DFT results

r2SCAN predicts that Cu2InGaO4 (P-3m1) has a ρ of 6.34 g/cm³, an energy relative to the most stable decomposition products of 64 meV/atom and an E<sub>coh</sub> of 4.39 eV/atom. r2SCAN+rVV10 predicts that Zn<sub>2</sub>SiTe<sub>4</sub> (I-42m) has an a-axis lattice thermal conductivity at room temperature (r2SCAN, phonon BTE) of 4.73 W/(m K), a lattice thermal cond. κ<sub>latt</sub> ∥ b (T = 300 K, r2SCAN, Boltzmann eq.) of 4.73 W/(m K), a r2SCAN BTE lattice thermal conductivity along c at room temperature of 6.83 W/(m K), a phonon MFP at 50% of cumulative κ<sub>L</sub> at room temperature from the Boltzmann transport equation with r2SCAN of 104.8 nm, a r2SCAN-BTE orientationally averaged lattice thermal conductivity at room temperature in the isotopically pure limit of 5.55 W/(m K) and a four-phonon contribution to the total scattering rate of heat-carrying phonons at room temperature (BTE, r2SCAN) of 9.0 %. r2SCANh predicts that SrTa6O16 (Amm2) has a net magnetic moment μ of 0.00 μ_B/atom. HSEsol predicts that Ga<sub>3</sub>CuSb<sub>2</sub>Te<sub>2</sub> (P-4m2) has a V/N of 27.4 Å3/atom. r2SCAN+rVV10 predicts that In4SbTe3 (Pm-3m) has a formation energy per atom of -0.33 eV/atom. Boltzmann equation in the hybrid HSE06, with Be's mass set to 24.3 gives BeTe (F-43m) (temperature: 300, mass of: Be, mass: 24.3) an average κ<sub>L</sub> at room temperature (HSE06 BTE, one element's mass modified) of 86.46 W/(m K), a lattice thermal conductivity along the most conductive direction at room temperature from the Boltzmann transport equation (HSE06, atomic mass of one element changed) of 86.46 W/(m K), a phonon thermal conductivity κ<sub>ph</sub> in the lowest-κ direction at room temperature, from the Boltzmann equation with the HSE06 hybrid functional and a modified mass for one element of 86.46 W/(m K), a lattice thermal conductivity anisotropy ratio κ<sub>max</sub>/κ<sub>min</sub> at room temperature (BTE, HSE06, one element's mass changed) of 1.00, a directionally averaged lattice thermal conductivity of the isotopically pure crystal at room temperature from the Boltzmann transport equation using HSE06, with an altered atomic mass for one element of 144.20 W/(m K) and a mean relative phonon linewidth at room temperature (BTE, HSE06, one element's mass changed) of 0.20 %. r2SCAN gives Bi<sub>3</sub>Ba<sub>2</sub> (Immm) a ρ of 7.61 g/cm³, an energy relative to the most stable decomposition products of -10 meV/atom, an E<sub>coh</sub> of 3.12 eV/atom and a Fermi-level density of states of 0.46 per eV per atom. r2SCAN predicts that zircon-type yttrium orthovanadate has a maximum directional lattice thermal conductivity at room temperature from the Boltzmann transport equation with r2SCAN of 11.30 W/(m K).